Simulation summary

At the r²SCAN+D3(BJ) level, Zn<sub>4</sub>Se<sub>3</sub> (R-3m, No. 166) shows an energy of formation of -0.30 eV per atom.

At the B3PW91 level, Pb2Hg2SSe3 (Cm) shows a calculated band gap of 0.89 eV.

According to r²SCAN+D3(BJ), S3 Se1 V1 W1 (No. 160) (remark: doubtful: it includes the strain energy of another functional's geometry) has an energy of formation of -0.97 eV per atom.

At the r²SCAN level, Pb<sub>2</sub>TiO<sub>4</sub> (I4/mmm, No. 139) shows a calculated smallest direct gap of 1.806 eV.

At the SevenNet-0 (machine-learned potential) level, NbWCo<sub>10</sub> (P312, No. 149) (pressurized to 3 GPa) shows a volume of 11.5 Å³ per atom.

At the r²SCAN level, MoPt4Ni3 (I4/mmm) (at 6 GPa) shows a change in volume of -2.181 %.

At the r²SCAN level, LaNaSeSO8 (P3m1) (remark: doubtful) shows a hole mass (harmonic mean over directions) of 2.553 m_e.

At the r²SCAN+D3(BJ) level, Ag<sub>2</sub>TiCl<sub>6</sub> (R-3, No. 148) shows an energy of formation of -1.31 eV per atom.

According to rev-vdW-DF2, Ge4SeTe3 (Pmc21) has an energy of formation of -0.13 eV per atom.

At the MACE-MPA-0 (machine-learned potential) level, KBiHf<sub>2</sub>O<sub>6</sub> (R3, No. 146) shows an elastic constant C44 of 63.74 GPa, a Poisson's ratio (Hill average) of 0.225, a longitudinal speed of sound in a polycrystal of 4.810 km/s, a transverse speed of sound in a polycrystal of 2.865 km/s and an elastic Debye temperature of 388.3 K.

At the PET-OMat-S (machine-learned potential) level, Fe<sub>2</sub>RhMn<sub>3</sub>Ni<sub>2</sub> (R3m, No. 160) shows a bulk modulus of 117 GPa.

According to MACE-MPA-0 (machine-learned potential), Y3IrZn2 (P4/mmm) has a volume of 21.9 Å³ per atom.

According to rVV10, C<sub>2</sub>H<sub>8</sub>Cl<sub>2</sub>N<sub>4</sub>S<sub>2</sub>Zn (P-1, No. 2) has a lowest optical phonon at the zone centre (negative if imaginary) of 41.70 cm⁻¹.

At the MACE-MPA-0 (machine-learned potential) level, Ag<sub>2</sub>Te<sub>2</sub>O<sub>7</sub> (Imma, No. 74) (biaxially strained by -1.5% in the (001) plane) shows an energy relative to the unstrained cell of 3.431 meV/atom and a mean in-plane stress, positive in tension of -2.669 GPa.

According to r²SCAN+rVV10, CsSnI<sub>2</sub>Br perovskite (P4/mmm, No. 123) has a hole mass (harmonic mean over directions) of 0.046 m_e.

At the PBEsol level, Ta2FeIr2CoAl2 (P-4m2) shows a net moment of 0.37 μB per atom.

According to TM, RbBr<sub>3</sub> (R-3m, No. 166) has a volume of 51.2 Å³ per atom.

According to WC, Ca3Al3Si2TaO14 (P321) has a calculated smallest direct gap of 4.760 eV.

According to PBEsol+U, Sr<sub>3</sub>MgO<sub>4</sub> (Pm-3m, No. 221) has a bulk modulus of 102 GPa.

According to SevenNet-0 (machine-learned potential), KLiCdS<sub>2</sub> (C2/m, No. 12) has a bulk modulus of 27 GPa.

At the SevenNet-l3i5 (machine-learned potential) level, Ca<sub>6</sub>Sc<sub>2</sub>O (Fm-3m, No. 225) shows a bulk modulus of 26 GPa.

According to PBEsol, MnFe<sub>3</sub>S<sub>4</sub> (P-42m, No. 111) has an energy of formation of -0.53 eV per atom.

According to rev-vdW-DF2, ICl3 (P-1) (at 1 GPa) has a calculated band gap of 1.28 eV.

According to PBE0-1/3, Cs<sub>4</sub>Mg<sub>2</sub>SnSi (Amm2, No. 38) has a calculated band gap of 1.61 eV.

At the r²SCAN level, Sn<sub>2</sub>Te<sub>3</sub> (R-3m, No. 166) (lattice fixed to that of Pt<sub>2</sub>Te<sub>3</sub>) (remark: doubtful) shows a density of states within about 0.2 eV of the Fermi level of 0.322 states/eV per atom.

According to PBEsol, Ru<sub>6</sub>Al<sub>5</sub>Ge (Cmmm, No. 65) has an energy of formation of -0.59 eV per atom.

According to PET-OMat-S (machine-learned potential), CoGe<sub>2</sub> (P4<sub>2</sub>/mnm, No. 136) (+3% equibiaxial strain in (001), other strain components zero) has an energy relative to the unstrained cell of 22.96 meV/atom and a mean in-plane stress, positive in tension of 6.729 GPa.

According to r²SCAN+SOC, Ta<sub>2</sub>NiPt (Pmm2, No. 25) (pressurized to 2 GPa) has a volume of 15.1 Å³ per atom.

At the PBEsol level, W<sub>2</sub>Mo<sub>2</sub>P<sub>5</sub>As<sub>3</sub> (Cm, No. 8) (pressurized to 1.5 GPa) shows a density of states within about 0.4 eV of the Fermi level of 0.216 states/eV per atom.

According to MACE-MPA-0 (machine-learned potential), Hf<sub>4</sub>FeZn (P4/mmm, No. 123) has a bulk modulus of 114 GPa.

According to HSE06, PtPdCu<sub>3</sub> (Imm2, No. 44) has a calculated band gap of 0.00 eV.

At the r²SCAN level, LuLa3O (Pm-3m) shows a volume of 27.5 Å³ per atom.